Computed values

At the DFT-r2SCAN level, Rh4Fe3Li (Im-3m, no. 229) shows a ρ of 9.29 g cm⁻³, a signed distance to the hull of all other phases (positive above) of 23 meV per atom, an atomisation energy per atom of 4.91 eV/atom and a DOS(EF) of 0.26 per eV per atom. According to DFT-r2SCAN, the (21-31) facet of C49O (R3m, no. 160) (remark: may be polar) has a specific surface energy of 4.29 J/m^2. At the DFT-r2SCAN level, calcium sulfide (P6_3/mmc, no. 194) shows an enthalpy of formation of -2.45 eV/atom. Measurements on CaS (cubic, Fm-3m) find a formation enthalpy of -482 kJ/mol. At the DFT-r2SCAN level, LuHfTaN4 (P21/c) shows an enthalpy of formation of -1.73 eV/atom. According to DFT-r2SCAN, Sn25Pd27Ti26 (R3, no. 146) has an atomic volume of 19.5 Å^3/atom. According to the study of a defect (r2SCAN+rVV10, against HSE06's band edges), interstitial H in W2Se3S (P63/mmc) has a defect formation energy for a midgap Fermi level, minimized over the allowed atomic chemical potentials of 1.80 eV and a formation energy of H_i⁺ at the VBM of 1.05 eV. According to DFT-r2SCAN, Al7Sc18N12 (P-62m, no. 189) has an atomic volume of 14.4 Å^3/atom. According to DFT-HSE06, AsSeCl (P2_1/c, no. 14) has a computed VBM–CBM gap of 2.04 eV. According to DFT-r2SCAN, Hf3ScCsN5 (R3m, no. 160) has a bulk modulus of 162 GPa. According to DFT-r2SCAN, Mn6Ge (C2/m, no. 12) has a ρ of 6.75 g cm⁻³, a signed distance to the hull of all other phases (positive above) of 34 meV per atom, an atomisation energy per atom of 3.38 eV/atom and a DOS(EF) of 0.67 per eV per atom. At the DFT-r2SCAN level, the (001) facet of Au2Mo3Si4 (I4/mmm, no. 139) shows a WF of 4.91 eV. According to DFT-r2SCAN, Pd13Fe3 (Amm2, no. 38) has an atomic volume of 14.6 Å^3/atom. At the DFT-r2SCAN level, HgMg3B6O13 (R3m, no. 160) shows an enthalpy of formation of -2.54 eV/atom. At the the study of adsorption in HSE06+D4 (starting from r2SCAN's structures) level, the (0001) facet of Ti4RhSe8 (P-3m1, no. 164) shows a ΔE_H* (HSE06+D4) of -0.29 eV. According to r2SCAN+U, Ni2Ce7O16 (I4_1/amd, no. 141) has an atomic volume of 12.9 Å^3/atom. According to r2SCAN+rVV10, Na2InTiP3O12 (Cc, no. 9) has an enthalpy of formation of -2.56 eV/atom. According to DFT-r2SCAN, thorium ditelluride (Pnma, no. 62) has a bulk modulus of 41 GPa. At the DFT-r2SCAN level, cherepanovite (rhodium monoarsenide) shows a computed VBM–CBM gap of 0.00 eV. Measurements on RhAs (Pnma) find a band gap of 0 eV (B31, a metal, no gap). According to DFT-r2SCAN, the (110) surface of CoGa2Al (Cmcm) has a WF of 4.36 eV. At the the study of adsorption in HSE06+D4 (starting from r2SCAN's structures) level, the (100) facet of NbTaHf10Si20As4 (P-1, no. 2) shows a ΔE_H* (HSE06+D4) of -0.24 eV, an E_ads of OH (HSE06+D4) of 0.34 eV and a HSE06+D4 adsorption energy difference ΔE_H* − ΔE_OH* of -0.58 eV. According to DFT-r2SCAN, the (100) facet of HfGa3LaCa2Si2O14 (C2, no. 5) (against: SiC) has a semi-local DFT ionization potential (IP) of 7.49 eV and a semi-local DFT electron affinity (EA) of 2.71 eV. According to DFT-r2SCAN, SnF3 (R-3, no. 148) has a ρ of 4.30 g cm⁻³, a signed distance to the hull of all other phases (positive above) of 29 meV per atom and an atomisation energy per atom of 4.05 eV/atom. At the DFT-HSE06 level, BiInS (C2/m) shows a computed smallest direct band-gap energy Eg,dir of 0.79 eV and a computed Eg (with SOC) of 0.20 eV. At the r2SCAN+rVV10 level, Cs5Ba4Nb4O16 (Cmcm) shows a ρ of 5.30 g cm⁻³, a signed distance to the hull of all other phases (positive above) of 38 meV per atom, an atomisation energy per atom of 5.75 eV/atom and a DOS(EF) of 0.06 per eV per atom.